Calculated properties

## (111) surface of silicon with every outermost atom terminated by a single hydrogen atom, etch step (*Si)SiH3 + HF(g) + H2O(g) → *SiH + H2O(g) + SiH3F(g) (HF breaking the last Si-Si back bond, with H2O as the proton's relay), periodic slab with a lateral area of 1.15 nm²
HSE06-D3(BJ)//r2SCAN+rVV10 results
remark: r2SCAN+rVV10 missed its lab check on barriers
Ea (from the adsorbed state): 1.37 eV
TS energy relative to isolated reactants: 0.71 eV
reverse barrier from the adsorbed products: 1.86 eV

## α-cristobalite SiO2(101) with 4.9 single Si-OH groups per nm², etch step (*NH)(*O)2SiF + H(g) → (*O)2SiHF + *NH• (H• breaking the Si-N back bond, from the Si side; NH in place of one of the site's O neighbours), lateral cell area of 1.63 nm²
ωB97M-V//r2SCAN+rVV10 with a CCSD(T) cluster correction results
remark: this method missed its lab check on barriers; semilocal DFT tends to lower or remove radicals' barriers; the saddle may be that of another motion
Ea from the adsorbed state: 1.71 eV
transition state energy with respect to the separated reactants: 1.70 eV
overall energy barrier (largest energy rise from any state to any later state): 1.72 eV